DFT results

| crystal | symmetry | case | functional | result |
|---|---|---|---|---|
| Ga4Al2N5P | R3 | neutral N vacancy (site 1 of 3), 24-atom cell | hybrid DFT (HSE06) | average outward displacement of the defect's nearest neighbors 0.023 angstrom; largest atomic shift in the host crystal 0.277 angstrom |
| Mo$_2$WNbSe$_8$ | Imm2, no. 44 | neutral V$_{Se}$ (site 2 of 4), 24-atom supercell | r2SCAN+rVV10 | average outward displacement of the defect's nearest neighbors -0.024 angstrom |
| VCsSe$_3$ | C222$_1$, no. 20 | neutral v$_{Cs}$, 40-atom supercell | DFT (r2SCAN) | average outward displacement of the defect's nearest neighbors -0.001 angstrom; largest atomic shift in the host crystal 0.055 angstrom |
| In$_3$PtBa | P4/nmm, no. 129 | neutral V$_{In}$ (next to 4 Pt), 30-atom supercell | DFT (r2SCAN) | average outward displacement of the defect's nearest neighbors 0.091 angstrom; largest atomic shift in the host crystal 0.157 angstrom |
| Ir2CuZn | P4mm | neutral Zn-on-Ir antisite (next to 4 Cu and 8 Ir), 32-atom cell | DFT (r2SCAN) | average outward displacement of the defect's nearest neighbors 0.002 angstrom; largest atomic shift in the host crystal 0.040 angstrom |
| VZr$_4$Hf$_3$N$_8$ | R$\bar{3}$m, no. 166 | neutral v$_{N}$ (next to 3 Hf and 3 Zr), 32-atom supercell | DFT (r2SCAN) | average outward displacement of the defect's nearest neighbors 0.035 angstrom; largest atomic shift in the host crystal 0.039 angstrom |
| SnIn$_6$Ag$_2$ | Cm, no. 8 | neutral Sn$_{In}$ (site 6 of 6), 27-atom supercell | DFT (r2SCAN) | average outward displacement of the defect's nearest neighbors 0.005 angstrom; largest atomic shift in the host crystal 0.040 angstrom |
| Ti2PtPdGe2 | Pm | neutral Ge vacancy (site 6 of 8), 48-atom cell | DFT (r2SCAN) | average outward displacement of the defect's nearest neighbors -0.003 angstrom; largest atomic shift in the host crystal 0.110 angstrom |
| K2NaIrCl6 | I4/m | neutral K vacancy, 30-atom cell | DFT (r2SCAN) | average outward displacement of the defect's nearest neighbors 0.033 angstrom; largest atomic shift in the host crystal 0.138 angstrom |
| Cu$_2$NiMn | P4/mmm, no. 123 | neutral V$_{Cu}$, 32-atom supercell | DFT-PBEsol | average outward displacement of the defect's nearest neighbors -0.025 angstrom; largest atomic shift in the host crystal 0.096 angstrom |
| Nb4NiP | P4/mcc | neutral P-on-Ni antisite, 24-atom cell | DFT (r2SCAN) | average outward displacement of the defect's nearest neighbors 0.008 angstrom; largest atomic shift in the host crystal 0.017 angstrom |
| Sn$_3$Sc$_{10}$Sb$_3$ | P$\bar{6}$2m, no. 189 | neutral V$_{Sb}$, 32-atom supercell | DFT (r2SCAN) | average outward displacement of the defect's nearest neighbors -0.011 angstrom; largest atomic shift in the host crystal 0.099 angstrom |
| Zr$_2$Hf$_3$C$_2$N$_3$ | I4mm, no. 107 | neutral V$_{C}$ (next to 5 Hf and 1 Zr), 50-atom supercell | DFT (r2SCAN) | average outward displacement of the defect's nearest neighbors 0.068 angstrom; largest atomic shift in the host crystal 0.072 angstrom |
| AuCa$_2$Sr | P4/mmm, no. 123 | neutral V$_{Sr}$, 32-atom supercell | DFT (r2SCAN) | average outward displacement of the defect's nearest neighbors -0.142 angstrom; largest atomic shift in the host crystal 0.579 angstrom |
| RuZr$_5$ | P4/mmm, no. 123 | neutral V$_{Zr}$ (site 1 of 3), 24-atom supercell | DFT (r2SCAN) | average outward displacement of the defect's nearest neighbors -0.023 angstrom; largest atomic shift in the host crystal 0.062 angstrom |
| FeB-type hafnium monosilicide | Pnma, no. 62 | neutral V$_{Si}$, 32-atom supercell | DFT (r2SCAN) | average outward displacement of the defect's nearest neighbors -0.021 angstrom; largest atomic shift in the host crystal 0.103 angstrom |